At the N12 level, an In4Ni2MgCa(010) slab in Amm2, #38 (4.2-Å-thick slab) shows a work function φ of 3.11 eV.